Computed values

| Compound | Space group | System | Theory | Net moment [μB/atom] |
|---|---|---|---|---|
| RbReCl6 | #148 | - | MS-B86bl | 0.25 |
| BaNi3Li2 | #191 | on the lattice of BaNi3Zn2 | LDA (VWN) | 0.00 |